DFT results

formula & space group & theory & a [Å] & c-axis lattice parameter [Å] & crystallographic density D$_{x}$ [g/cm3] & mean nearest-neighbour distance [Å] \\
\hline
Cs1 Mo1 O6 S1 & P312, no. 149 & DFT-r2SCAN & 4.957 & 6.664 & 4.179 & 1.866 \\